DFT results

Q: What does GFN1-xTB (tight binding) give for a neutral Ge vacancy (site 2 of 2) in GeSiC3 (space group Cm) (50-atom cell)?
A: The density of states within about 0.4 eV of the Fermi energy is 0.112 states/eV per atom.

Task: estimate the MS0 result for CsZnI3 (space group C2/m, #12) (remark: doubtful).
Answer: electron effective mass 0.89 m_0